DFT results

compound; system; theory; remark; ΔE_TS (vs. separated reactants) [eV]; activation barrier from the adsorbed state [eV]; ΔE, separated reactants → adsorbed products [eV]; net reaction energy with reactants and products at infinite separation [eV]
a-SiO2 with an OH site density of 4.1 sites/nm²; "reaction O-H* + MoO2Cl2 → O-MoO2Cl* + HCl at a full inhibitor layer of methanesulfonic acid (bound by MeSO3H + OH* → CH3SO3* + H2O; 3.4 per nm²), 1.45 nm² supercell"; r²SCAN+rVV10; "not checked against measurements; one patch of a glass that a learned potential made; the slab has a lower form"; 1.41; 2.04; 0.27; 0.62